Computed values

| crystal | space group | system | theory | remark | result | measured |
|---|---|---|---|---|---|---|
| Ti₃Al | No. 194 | - | SevenNet-l3i5 (machine-learned potential) | - | formation energy from the elements -0.33 eV/atom | formation enthalpy = -100.4 kJ/mol (300 K) |
| GeAsSe | No. 52 | (001) biaxial strain, ε = -1.5% | r2SCAN+D3(BJ) | - | softest optical mode frequency at q = 0 (negative if unstable) 24.66 cm⁻¹ | - |
| Ga₃AlAs₃Bi | No. 160 | - | PET-MAD-S 1.6 (machine-learned potential) | without LO-TO splitting | highest phonon wavenumber at q = 0 (without LO–TO splitting) 332 cm⁻¹ | - |
| ordered HgTeSe₁.₅S₀.₅ | No. 8 | (001) biaxial strain, ε = -0.75% | HSE06+D3(BJ) | - | atomic volume 25.1 Å³/atom | - |